Computed values

Task: estimate the GGA-PBEsol result for the (010) surface of Pt₅Rh₂Fe₂ in #69 (d_slab = 11.4 Å).
Answer: calculated band gap Eg 0.00 eV

Task: estimate the OFR2 result for the (001) surface of Al₅Fe in #51 (d_slab = 20.8 Å) (remark: doubtful: it includes the strain energy of another functional's geometry).
Answer: surface energy per unit area 1.32 J m-2

Task: estimate the HSE result for the (11-20) surface of BeZn3Se4 in R3m (3.9 Å film).
Answer: surface energy per unit area 0.25 J m-2

Q: What does GGA-PBEsol give for the (110) surface of Rb2TcBr2I4 in C2/m (12.3 Å film)?
A: The surface energy per unit area is 0.07 J m-2.

Task: estimate the r²SCAN result for neutral interstitial H in CuCaSb in #194 (24 atoms/cell) (remark: doubtful: the average over energy may be far from the value at the Fermi level itself, and can even change the other way).
Answer: density of states within about 0.4 eV of the Fermi energy 0.166 states/eV per atom

Task: estimate the LDA result for Te-site Br (site 1 of 2) in Pb₅SSe₂Te₂ in #42 (on 1 of 6 sublattice sites) (remark: doubtful).
Answer: substitution energy -0.71 eV

Task: estimate the HSE result for I substituting for Br in a sheet of YFBr2 (1 in 18).
Answer: E_vac − E_CBM 3.27 eV

Q: What does SevenNet-0 (machine-learned potential) give for W-site Fe in 2H-WSe₂ (on 1 of 8 sublattice sites) (remark: doubtful: it includes the strain energy of another functional's geometry)?
A: The substitution energy is 1.56 eV.

Q: What does vdW-DF-cx give for the (100) surface of BaSrCdPBi in #36 (d_slab = 9.2 Å)?
A: The E_vac − E_VBM is 3.06 eV.

Task: estimate the HSE result for InTa₃B₂ in #194.
Answer: density of states within about 0.4 eV of the Fermi energy 0.228 states/eV per atom

Task: estimate the PBEsol+DMFT result for Co₂Ge in #129.
Answer: maximum long-time d-shell magnetic moment in the paramagnetic phase 0.433 Bohr magnetons and maximum short-time (τ = 0) d-shell moment 1.465 Bohr magnetons

Task: estimate the GGA-PBEsol result for Ga₃CoFe₂Zr₃ in #174.
Answer: mean atomic volume 15.1 Å^3/atom

Q: What does PBEsol+DMFT give for NiCa₆Sb₂ in #189?
A: The maximum long-time d-shell magnetic moment in the paramagnetic phase is 0.024 Bohr magnetons, the maximum short-time (τ = 0) d-shell moment is 0.888 Bohr magnetons and the mass enhancement m*/m is 1.026.

Task: estimate the PET-OMat-S (machine-learned potential) result for the (112̄0) surface of Mo₆Ta in #148 (d_slab = 5.9 Å).
Answer: surface energy per unit area 2.94 J m-2

Q: What does HSE give for the (100) surface of Cs2RuO2Cl4 in I4/mmm (3.6 Å film)?
A: The calculated minimum direct energy gap is 3.321 eV.

Task: estimate the GGA-PBEsol result for Ni-site Co (site 1 of 4) in Ni₇Fe₅Mn₂ in #123 (7.14% Co-doped).
Answer: density of states within about 0.4 eV of the Fermi energy 1.040 states/eV per atom, spin polarisation in the vicinity of the Fermi level 3.60 %, total magnetic moment per cell 36.22 Bohr magnetons and maximum site-projected spin moment 2.539 Bohr magnetons